Crystal  Space group  System  Method  Remark  Result
gaseous BMe3(AsH3)  -  name: (arsine)trimethylboron  binary-encounter-Bethe (BEB) theory on G0W0 levels//ωB97X-D3(BJ)  not checked against measurements  total electron-impact ionization cross section at 12 eV 0.512 Å²; total electron-impact ionization cross section at 15 eV 2.45 Å²; total electron-impact ionization cross section at 20 eV 6.86 Å²; total electron-impact ionization cross section at 30 eV 12.8 Å²; total electron-impact ionization cross section at 50 eV 16.9 Å²; total electron-impact ionization cross section at 70 eV 17.4 Å²
niobium disilicide  P6_222  freestanding 0.87-nm-diameter nanowire oriented along the [0001] direction, 27 atoms per unit cell, composition Nb9Si18  PBEsol on rescaled r2SCAN geometries  this method missed its lab check on elements' work functions; partly reconstructed from the ideal cut  work function 4.20 eV
H2 adsorbed on Al-terminated Al3Ti(110) precovered with 8.6 CH3 per nm²  -  1.4 nm² cell  r2SCAN+rVV10//rev-vdW-DF2  the same calculation in rev-vdW-DF2 missed its lab check on clean surfaces; the layer has a lower arrangement that the search missed; the layer is metastable  adsorption energy (negative if bound) -0.05 eV; change in adsorption energy from the clean surface (positive if weaker) 0.00 eV
beta-silicon carbide  -  rhodium substituting for silicon, 3C polytype, charge -1, spin 1, about Cs symmetry, nucleus: C with 3 Si at 1.84 to 1.87 Å and 1 Rh at 2.02 Å, 2.02 Å from the atom with the most spin, mean of 2 alike  r2SCAN on HSE06 geometries  the ground state is unsure  net spin on the atom (in its Voronoi cell) 0.108 electrons
amorphous In-Ga-O with In:Ga = 3:1  -  O atom (bonded to 4 In; 3.51 Å from the defect) at interstitial H (charge +1; as a hydroxyl; nearest metals In at 2.5 Å, In at 2.7 Å, In at 2.9 Å, In at 3.0 Å and In at 3.1 Å)  HSE06 on r2SCAN geometries  such values missed their lab check; a learned potential made the glass  quadrupole coupling C_Q of ¹⁷O 1.95 MHz
NiF2(110)  -  reaction NiH* + F* → Ni vacancy + NiHF(g) at a top Ni atom (originally bonded to 5 F), simulation cell with a 1.20 nm² cross-section parallel to the surface  HSE06-D3(BJ)//r2SCAN+rVV10  not checked against measurements; a structure isn't fully relaxed  desorption energy of the etch product 4.96 eV
cubic yttrium oxide  -  calcium substituting for yttrium complexed with fluorine substituting for oxygen, charge -1, spin 1/2, on the Y site with 6 O at a mean 2.28 Å, about C1 symmetry, nucleus: O with 4 Y at 2.21 to 2.28 Å, 2.25 Å from the atom with the most spin  DD-PBE0 on HSE06 geometries  the sign means little, as η is near 1  quadrupole coupling eQVzz/h of ¹⁷O 0.86 MHz
N2H4(a) → NH2NH(a) + H(a) on Ru(10-15) precovered with 1.2 2,3-dimethylbutadiene/nm²  -  1.69 nm² cell, dmbd: 2,3-dimethylbutadiene  harmonic transition-state theory on RPBE//rev-vdW-DF2  -  log10 of the forward rate constant in s⁻¹ (200 °C) 7.4; log10 of the forward rate constant in s⁻¹ (300 °C) 8.4; log10 of the forward rate constant in s⁻¹ (400 °C) 9.1; log10 of the backward rate constant in s⁻¹ (300 °C, per site at unit coverages) 4.0
amorphous indium gallium zinc oxide with an atomic ratio of In:Ga:Zn = 4:2:3  -  O atom (bonded to 1 In, 2 Ga and 1 Zn; 2.67 Å from the defect) at an O vacancy (charge 0; the missing O was bonded to 1 In, 1 Ga and 2 Zn; nearest metals Ga at 1.5 Å, Zn at 1.7 Å, Zn at 2.1 Å, In at 2.4 Å and Zn at 3.4 Å)  DFT (r2SCAN)  such values missed their lab check; a learned potential made the glass; the sign means little, as η is near 1  quadrupole coupling C_Q of ¹⁷O 4.05 MHz; field-gradient asymmetry η 0.94
the reactant complex of the gas-phase protolysis ReF6 + N2H4 → Re(NH2NH)F5 + HF  -  doublet  ωB97X-D3(BJ)  spin-contaminated  Re-F distance (bond that the reaction breaks) 1.88 Å; Re-F Mayer bond order (bond that the reaction breaks) 0.95; H-N distance (bond that the reaction breaks) 1.02 Å; H-N Mayer bond order (bond that the reaction breaks) 0.94; Re-N distance (bond that the reaction forms) 2.24 Å; Re-N Mayer bond order (bond that the reaction forms) 0.68
aqueous oxidation of the Si-H bond of SiH2(GeH3)-H (a SiGe cluster model) by H2O2 with NH3  -  3 extra waters included explicitly, relative to the preassociated etchant at 1 M, multistep oxidation path  PBE0-D3(BJ)/SMD//B3LYP-D4  this method missed its lab check  Gibbs energy of the reactant complex relative to the separated reactants (25 °C) 25.3 kJ/mol; Gibbs energy of the first transition state relative to the separated reactants (Si-O forms, 25 °C) 58.7 kJ/mol; Gibbs energy of the intermediate relative to the separated reactants (adduct, 25 °C) 54.7 kJ/mol; Gibbs energy of the second transition state relative to the separated reactants (H-O forms, Si-H breaks and O-O breaks, 25 °C) 95.7 kJ/mol; Gibbs energy of the product complex relative to the separated reactants (25 °C) -392.3 kJ/mol
thermal ALD of CuAl on Al/Cu-terminated η2-CuAl(001) (axes b < c < a) from Cu(P(CH3)3)(acac), then Al(CH3)2Cl, then H2  -  doses: 10 Pa for 2 s then 100 Pa for 10 s then 100 Pa for 10 s, with 5 s purges, acac: acetylacetonate  a mean-field microkinetic model on rev-vdW-DF2 (worse than guessing on published processes)  this model missed its lab check; growth from the precursor alone may be false; the model has no sink for the precursor's carbon, so any that stays limits growth; saturation is unsure, as dense layers rebuild the surface; self-limited growth, off the film's composition, with solid Al2O3 favoured  net Al growth per cycle (400 °C) 0.080 atoms/nm²; net Cu growth per cycle (400 °C) 0.17 atoms/nm²
non-crystalline Ga2O3  -  Ga atom (with a share of the trapped electrons; neighbours O at 2.11, 2.17 and 2.18 Å; nearest metal Ga at 3.08 Å; 3.15 Å from the defect) at interstitial H (charge -1; as a hydroxyl; nearest metals Ga at 2.5 Å, Ga at 2.6 Å, Ga at 2.9 Å, Ga at 3.2 Å and Ga at 3.2 Å)  LAK ΔSCF on r2SCAN geometries  not checked against measurements; a learned potential made the glass; it may ionize in a larger cell; metals trap two of the electrons; without the cell's charged background, about 0.2 eV higher per unit of positive charge  core-level Ga 2p binding-energy shift (relative to its element's mean in the defect-free film) -1.67 eV
amorphous indium gallium zinc oxide with an atomic ratio of In:Ga:Zn = 2:1:2  -  O atom (neighbours In at 2.02 Å (which has 5 O), In at 2.16 Å (5 O), In at 2.24 Å (4 O); 3.88 Å from the defect) at an O vacancy holding one H (charge -1; as H on metal; the missing O was bonded to 3 In and 1 Ga; nearest metals Ga at 1.8 Å, In at 2.2 Å, In at 2.4 Å, In at 2.5 Å and Ga at 3.4 Å)  r2SCAN ΔSCF  not checked against measurements; a learned potential made the glass; it may ionize in a larger cell; metals trap two of the electrons, and in HSE06 such forms are almost never as stable as charge +1; without the cell's charged background, about 0.2 eV higher per unit of positive charge  core-level O 1s binding-energy shift (relative to its element's mean in the defect-free film) -0.84 eV
wurtzite AlN alloyed with Li and V at 8.33% and 8.33% of the cation sites, respectively  -  zero external stress, single Al40Li4V4N48 SQS cell, lowest-lying free (unconstrained) switching path found, 48-f.u. cell  r2SCAN+rVV10  an electronic state is unsure  volume per cation site (at the transition state) 21.33 Å³; c/a ratio (at the transition state) 1.584
glassy ZnSnO3  -  reaction Sn-O + HF → Sn-F + H-O of one molecule with one Sn-O bond, one site selected for a low-lying product, d(Sn–O) = 2.03 Å, ∠Sn–O–Sn = 114° and 144° involving this bond, attacked Sn with 5 O neighbors, leaving O with 3 Sn  PBE0-D3(BJ) on r2SCAN+rVV10 geometries  the same calculation in r2SCAN+rVV10 missed its lab check on reaction energies; a learned potential made the glass; other bonds change too; the search is unsure in glasses with a metal; the molecule splits at another bond first; the attacked bond doesn't fully break  reaction energy (from the free gas and the empty glass, negative if favourable) -0.89 eV
rearranged form of bare monoclinic HfO2(001)  -  recoil ejection of O from the surface, kick along the outward normal to the O atom, which has 4 O-Hf bonds to the surface and lies 2.13 Å below the highest atom, 1.06 nm² cell at 0 K  r2SCAN molecular dynamics  not checked against measurements; it probably has to squeeze past another atom; from the kinematics of one elastic head-on hit from behind, so not a sputtering threshold  minimum He ion energy to give the threshold recoil 21.1 eV; minimum Ne ion energy to give the threshold recoil 13.7 eV; minimum Ar ion energy to give the threshold recoil 16.6 eV; minimum Kr ion energy to give the threshold recoil 25.1 eV; minimum Xe ion energy to give the threshold recoil 34.9 eV; minimum electron energy to give the threshold recoil 90.6 keV
(10-10) surface of AlN with one OH group bonded to each outermost aluminum and one hydrogen atom to each outermost nitrogen  -  band of the symmetric C-H stretch of CH3 bonded to Si (3 modes per cell) at the reacting site after the step O-H* + SiMe3(NMe2) → O-SiMe3* + HNMe2, cell covering 0.9 square nanometres  DFT (PBEsol)  not checked against measurements; the product may have lower forms; rough, from few k-points  infrared intensity (per cell, summed over both in-plane directions) 29 km/mol
gaseous MoO2H(iPr-amd)  -  name: (N,N'-diisopropylacetamidinato)hydridodioxomolybdenum  ωB97M-V without VV10//ωB97X-D3(BJ)  not checked against measurements  mean static electronic polarizability 23.4 Å³
amorphous In-Ga-Zn oxide (In:Ga:Zn = 1:1:4)  -  Zn atom (bonded to 4 O; 3.27 Å from the defect) at interstitial H (charge -1; as a hydroxyl; nearest metals Zn at 2.5 Å, Zn at 2.5 Å, In at 2.7 Å, Zn at 2.7 Å and Zn at 2.8 Å)  HSE06 on r2SCAN geometries  such values missed their lab check; a learned potential made the glass; metals trap two of the electrons, and in HSE06 such forms are almost never as stable as charge +1; includes a lasting rearrangement of the glass  quadrupole coupling C_Q of ⁶⁷Zn 11.5 MHz
BiSbTe3  P2/m  Br on Te's site, an ordered alloy, on the 1e site with 2 Sb + 4 Bi neighbours at a mean 3.23 Å  r2SCAN+rVV10 with HSE06 band edges + a hydrogenic model with r2SCAN's band mass  an unsure finite-size correction; spin-orbit coupling matters here, and is left out; this method missed its lab check  transition level above valence band (+1/0) 0.60 eV; transition level below conduction band (+1/0) 0.00 eV
gaseous PH(NMe2)  -  name: (dimethylamido)hydridophosphorus  G0W0@ωB97X-D3(BJ)//ωB97X-D3(BJ)  not checked against measurements  binding energy of occupied level 13 (counted from the highest, with levels of like energy grouped) 19.0 eV; binding energy of occupied level 14 (counted from the highest, with levels of like energy grouped) 21.7 eV; binding energy of occupied level 15 (counted from the highest, with levels of like energy grouped) 21.8 eV; binding energy of occupied level 16 (counted from the highest, with levels of like energy grouped) 23.5 eV; binding energy of occupied level 17 (counted from the highest, with levels of like energy grouped) 28.5 eV
H-covered (0001) surface of GaN  -  reaction B(C2H5)3(g) + H* → B(C2H5)2* + C2H6(g) (exchange with a surface group; the molecule's C atom bonds to the surface group's H atom, and the rest of the molecule stays on the surface) at a surface Ga atom, three out of four top-layer atoms carry H, 1.05 nm² simulation cell  r2SCAN+rVV10  -  Bader charge of the reacting Ga atom at the transition state 1.29 e; Bader charge of the reacting H atom at the transition state -0.42 e; Bader charge of the reacting B atom at the transition state 1.72 e; Bader charge of the reacting C atom at the transition state -0.19 e
reaction MoO2(acac)2* → MoO(acac)2* + O* on Mo(321) precovered with 7.8 O per nm²  -  1.67 nm² cell, acac: acetylacetonate  harmonic transition-state theory on optB88-vdW//rev-vdW-DF2  the same calculation in rev-vdW-DF2 missed its lab check on clean surfaces' barriers; the barrier may be far too high, as the top wasn't joined to the reactant; no saddle, as the path falls straight to the products; may be too fast, as any rise to the separated fragments isn't counted  log10 of the forward rate constant in s⁻¹ (200 °C) 4.7; log10 of the forward rate constant in s⁻¹ (300 °C) 5.8; log10 of the forward rate constant in s⁻¹ (400 °C) 6.5; log10 of the reaction probability per collision from the gas (300 °C, if the layer doesn't block it) 0.0